Simulation summary

| Crystal | Space group | Case | Functional | Remark | Result |
|---|---|---|---|---|---|
| orthorhombic nickel monosilicide | Pnma, No. 62 | unsupported (001) film with a thickness of 0.84 nm, made, 12 atomic layers, both faces Si-terminated and cut 0.59 Å above the next Ni layer | r2SCAN | this method missed its lab check on elements' work functions | work function 4.49 eV |
| NiAl | Pm-3m | free-standing 1.07 nm diameter [111] nanowire, 38 atoms per repeat, as Al19Ni19 | RPBE on rescaled r2SCAN geometries | this method missed its lab check on elements' work functions | work function 4.54 eV |
| cubic silver | Fm3̄m, No. 225 | unsupported (110) film with a thickness of 0.73 nm, made, 5 atomic layers | PBEsol on rescaled r2SCAN geometries | this method missed its lab check on elements' work functions | work function 4.31 eV |
| pseudomorphic Pd on Ti(0001) | - | 3 monolayers | r2SCAN+rVV10 | the slab's magnetism may be an artefact | work function 5.11 eV; shortest distance from the first layer to substrate Ti 2.62 Å; magnitude of the top layer's Hirshfeld spin moment per atom 0.32 μB; top layer's d-band centre relative to the Fermi level -1.56 eV |
| cubic rhodium | Fm3̄m, No. 225 | unsupported (100) film with a thickness of 0.38 nm, made, 2 atomic layers | RPBE on rescaled r2SCAN geometries | this method missed its lab check on elements' work functions | work function 4.90 eV |
| pseudomorphic Ta on Ir(110) | - | 1 monolayer | r2SCAN+rVV10 | - | work function 4.05 eV; shortest distance from the first layer to substrate Ir 2.67 Å; Bader charge per atom of the first layer 1.01 e; magnitude of the top layer's Hirshfeld spin moment per atom 0.71 μB; top layer's d-band centre relative to the Fermi level 0.48 eV |
| an adlayer of atomic B on Ru(10-15) | - | 1.35 nm² cell | rev-vdW-DF2 | the surface itself rearranges | work function (14.8 per nm²) 5.32 eV; mean Bader charge per adsorbate (14.8 per nm²) -0.07 e; work function (23.6 per nm²) 5.26 eV; mean Bader charge per adsorbate (23.6 per nm²) -0.06 e |
| atomic Sc adlayer on Al/Sc-terminated Al₃Sc(111) | - | 1.16 nm² cell | rev-vdW-DF2 | lies above a mixture of thinner and denser layers in rev-vdW-DF2 | work function (6.9 per nm²) 3.42 eV; mean Bader charge per adsorbate (6.9 per nm²) 0.54 e |
| an adlayer of SiF on Si/Ti-terminated C54-TiSi2(131) (axes a < b < c) | - | 1.11 nm² cell | rev-vdW-DF2 | at best metastable in rev-vdW-DF2 | work function (0.9 per nm²) 4.73 eV; mean Bader charge per adsorbate (0.9 per nm²) -0.38 e |
| orthorhombic platinum silicide | Pnma, No. 62 | unsupported (010) film with a thickness of 0.9 nm, made, 5 atomic layers | RPBE on rescaled r2SCAN geometries | this method missed its lab check on elements' work functions | work function 4.84 eV |
| pseudomorphic Cu on bare ZrN(100) | - | 3 monolayers | r2SCAN+rVV10 | - | work function 4.50 eV; shortest distance from the first layer to substrate N 1.98 Å; Bader charge per atom of the first layer -0.05 e; magnitude of the top layer's Hirshfeld spin moment per atom 0.00 μB; top layer's d-band centre relative to the Fermi level -2.08 eV |
| epitaxial V strained to the in-plane lattice of Ir(110) | - | 1 monolayer | r2SCAN+rVV10 | - | work function 3.69 eV; shortest distance from the first layer to substrate Ir 2.51 Å; Bader charge per atom of the first layer 1.01 e; magnitude of the top layer's Hirshfeld spin moment per atom 1.61 μB; top layer's d-band centre relative to the Fermi level 0.31 eV |